Compound	Space group	Method	Film extinction coefficient at 365 nm	n (film, λ = 365 nm)
Mo2Ga5	P4/mbm	r2SCAN, with independent particles	2.62	3.14
cubic Ti<sub>2</sub>C	-	r2SCAN+rVV10, with independent particles	1.87	2.94
Sc<sub>6</sub>ZnTe<sub>2</sub>	#189	r2SCAN, with independent particles	1.86	2.16
Heusler Co<sub>2</sub>HfSn	#225	r2SCAN, with independent particles	2.84	3.95
Mg<sub>3</sub>Zr<sub>5</sub>	#38	r2SCAN, with independent particles	3.02	1.69
Ho<sub>6</sub>ZnSe<sub>4</sub>	#63	r2SCAN, with independent particles	1.33	1.94
G-type La<sub>2</sub>Si<sub>2</sub>O<sub>7</sub>	-	r2SCAN with the gap of HSE06, with independent particles	0.00	1.80
Ta<sub>3</sub>O<sub>8</sub>	#51	r2SCAN, with independent particles	0.03	2.47
AlVO<sub>4</sub>	#2	r2SCAN+U with the gap of HSE06, with independent particles	0.00	2.15
CaGaN	#129	r2SCAN+rVV10, with independent particles	1.24	2.35
Hf<sub>3</sub>Co<sub>2</sub>In<sub>3</sub>	#189	r2SCAN, with independent particles	2.80	2.72
Ni<sub>2</sub>Mo<sub>3</sub>O<sub>8</sub>	#186	r2SCAN+U with the gap of HSE06, with independent particles	0.37	3.32
AuCu3-type YPt<sub>3</sub>	-	r2SCAN, with independent particles	3.06	2.19
Sc3C2	R-3m	r2SCAN+rVV10, with independent particles	1.81	2.16